Simulation summary

| formula | system | functional | remark | result |
|---|---|---|---|---|
| freestanding (100)-oriented antipolar Pbca HfO$_2$ thin film with a thickness of 4 cation layers | indices in the a, b, c = 10.0, 5.2, 5.0 Å setting, adsorbate-free | r2SCAN+rVV10 | not checked against measurements; it may have no barrier to the lower form; only metastable | cation interlayer distance d_1,2, counted from the surface and averaged over the two sides of the slab 2.245 Å; cation interlayer distance d_2,3, counted from the surface and averaged over the two sides of the slab 2.698 Å |
| freestanding Hf$_{0.5}$Zr$_{0.5}$O$_2$ membrane with (101) faces and 2 cation layers, derived from the tetragonal P42/nmc polymorph | hkl relative to a 3.6 Å × 3.6 Å × 5.2 Å cell, alternating Hf and Zr cation planes, unpassivated | r2SCAN+rVV10 | not checked against measurements | cation layer 1–2 spacing (numbering from the higher-E$_{vac}$ side) 2.831 Å |
| freestanding ($\bar{1}$11)-oriented monoclinic ZrO$_2$ (P21/c) thin film with a thickness of 8 cation layers | in-plane cell optimized, areas taken as A$_0$ (as cut), no surface passivation | r2SCAN+rVV10 | not checked against measurements | cation interlayer distance d_1,2, counted from the surface and averaged over the two sides of the slab 3.186 Å; cation interlayer distance d_2,3, counted from the surface and averaged over the two sides of the slab 3.177 Å; cation interlayer distance d_3,4, counted from the surface and averaged over the two sides of the slab 3.175 Å; cation interlayer distance d_4,5, counted from the surface and averaged over the two sides of the slab 3.174 Å |